La3Pd2Cu9 [Immm] by r2SCAN meta-GGA => absorption of a small sphere in water (400 to 700 nm) 19 μm²/μm³, absorption of a small sphere in water (700 to 1350 nm) 5.5 μm²/μm³